According to SevenNet-0 (machine-learned potential), the (10-10) surface of HfZr2 in P6/mmm (17.1 Å film) has a specific surface energy of 1.45 J/m^2. According to MS-B86bl, Ge3Si4C3 in Cm has an electronic DOS in a window of about ±0.4 eV centered on the Fermi energy of 0.123 states/eV per atom. At the GGA-PBEsol level, Cu₂Ni in P3̄m1 shows a formation energy from the elements of 0.00 eV/atom. At the r²SCAN level, Nb substituting for Ta in TaW6Mo in P4/mmm (1 in 4) shows a cell parameter a of 4.497 Å, a unit-cell parameter c of 6.362 Å, a mean dopant–neighbour distance over the 8 closest atoms of 2.762 Å and a volume change per atom of 0.011 %. At the GGA-PBEsol level, a BeCd₄SSe₄(112̄0) slab in R3m (4.1 Å film) shows a CBM depth below vacuum of 3.76 eV. At the r²SCAN+SOC level, Au₂CaIn in P6₃/mmc shows an electronic DOS in a window of about ±0.2 eV centered on the Fermi energy of 0.377 states/eV per atom. At the HSE level, an AgBiSe₃Sr(010) slab in P2₁/m (8.4 Å film) shows a specific surface energy of 0.40 J/m^2. According to GGA-PBEsol, a Cr_Au center in auricupride (AuCu₃) (1 in 8) has an electronic DOS in a window of about ±0.4 eV centered on the Fermi energy of 0.316 states/eV per atom, a spin polarisation of the electronic states near the Fermi level of -1.40 % and a largest single-site spin moment (m_max) of 3.110 Bohr magnetons. According to HSEsol, a Ga₃MnY₂(101̄0) slab in P6₃/mmc (4.8 Å film) (remark: doubtful: it includes the strain energy of another functional's geometry) has a specific surface energy of 1.21 J/m^2. According to r²SCAN, a Ca_Sr center in AsSbSr₄ in P4/mmm (1 in 16) has a cell parameter a of 5.367 Å, a unit-cell parameter c of 7.637 Å, a mean dopant–neighbour distance over the 10 closest atoms of 3.567 Å and a volume change per atom of -0.993 %. According to HSE, a GeTa₂(101) slab in I4/mcm (6.0 Å film) has an electronic DOS in a window of about ±0.2 eV centered on the Fermi energy of 0.640 states/eV per atom. According to PBEsol+D3(BJ), a Ca₂CuF₈(100) slab in C2/m (13.3 Å film) (remark: doubtful: it includes the strain energy of another functional's geometry) has a specific surface energy of 0.70 J/m^2.